First-principles data

According to r2SCAN+rVV10, a neutral Si atom on Ga's site in unpassivated clean GaN(11-20) surface (1.14 nm² slab cell) (remark: the reference has a trapped carrier, so it depends on that one's depth) has a Bader charge of the Si atom (in the top atomic layer) of 2.37 e, a Bader charge of the Si atom (in the second atomic layer) of 3.15 e, a Bader charge of the Si atom (in the third atomic layer) of 3.14 e, a Bader charge of the Si atom (in the fourth atomic layer) of 3.14 e and a Bader charge of the Si atom (in the fifth atomic layer) of 3.14 e.
At the DFT (r2SCAN) level, Si on Zn's site in wurtzite ZnO [P63mc] shows a Bader charge of the Si atom (defect charge +2) of 3.30 e.
According to DFT (r2SCAN), a silicon-for-oxygen substitution (Si_{O}) in tetragonal lead titanium oxide [P4mm, no. 99] (at the 1b Wyckoff position with 1 Ti nearest neighbours, average distance 1.76 Å) has a Bader charge of the Si atom (defect charge +6) of 3.14 e, a Bader charge of the Si atom (defect charge +2) of 1.15 e and a Bader charge of the Si atom (defect charge -2) of -0.93 e.
According to DFT (r2SCAN), interstitial silicon (Siᵢ) in LiNbO3-type lithium metatantalate has a Bader charge of the Si atom (defect charge +2) of 2.42 e.
At the r2SCAN+rVV10 level, the reaction Si (adatom) + Ga (top layer) → Si (top layer) + Ga (adatom) (incorporation of an adatom) on unpassivated clean GaAs(110) surface (1.35 nm² slab cell) shows a Bader charge of the Si atom (as an adatom) of 0.18 e and a Bader charge of the Si atom (in the top layer) of 0.69 e.
According to r2SCAN+rVV10, a top Si atom (originally bonded to 3 O and 1 F) carrying 1 OCH3 (the surface has 1 F fewer) on SiO₂(101) (α-cristobalite) with 4.9 F nm⁻² (lateral cell area of 1.63 nm²) has a Bader charge of the Si atom of 3.35 e, a total Bader charge of the ligands of -0.81 e, an outward displacement of the Si atom of 0.04 Å, a length of the Si atom's shortest bond to the surface of 1.62 Å and a number of the Si atom's remaining bonds to the surface of 3.
According to r2SCAN+rVV10, a silicon-for-indium substitution (Si_{In}) in InP (indium monophosphide) has a Bader charge of the Si atom (defect charge +1) of 1.92 e.
According to r2SCAN+rVV10, a top Si atom (originally bonded to 3 N and 1 F) carrying 1 H (the surface has 1 F fewer) on β-Si₃N₄(0001) facet functionalized with F at 6.0/nm² and NH at 6.0/nm² (lateral cell area of 1.50 nm²) has a Bader charge of the Si atom of 3.13 e, an outward displacement of the Si atom of 0.03 Å, a length of the Si atom's shortest bond to the surface of 1.71 Å and a number of the Si atom's remaining bonds to the surface of 3.
At the DFT (r2SCAN) level, interstitial Si in GaAl7N8 [Cm] (an ordered alloy) (remark: may be far off, from a poor partition) shows a Bader charge of the Si atom (defect charge +4) of 3.18 e, a Bader charge of the Si atom (defect charge +2) of 1.51 e, a Bader charge of the Si atom (defect charge 0) of 1.25 e, a Bader charge of the Si atom (defect charge -1) of -0.05 e and a Bader charge of the Si atom (defect charge -2) of -0.67 e.
According to DFT (r2SCAN), a silicon-for-oxygen substitution (Si_{O}) in rutile titanium(IV) oxide [P4₂/mnm, no. 136] has a Bader charge of the Si atom (defect charge +6) of 3.33 e.
According to hybrid DFT (HSE06), Mo-substitutional Si in freestanding ML 2H-MoS₂ (remark: such sites, shapes and spins missed their lab check) has a Bader charge of the Si atom (charge -1) of 2.47 e, a net spin moment (charge -2) of 0.0 μB, a distance from the Si atom to its nearest neighbour, S (charge -2) of 2.30 Å and a Bader charge of the Si atom (charge -2) of 2.47 e.
At the hybrid DFT (HSE06) level, the Si_Mo defect in an MIM stack of amorphous SiO₂ between Mo(110) electrodes with an excess of 1.8 O/nm² (electrode surface layer at interface 1, local coordination 6×Mo + 2×O, areal concentration 8.9×10¹³ cm⁻²) (remark: one site in one model; includes another atom's leaving its site) shows a Bader charge of the Si atom of -0.47 e.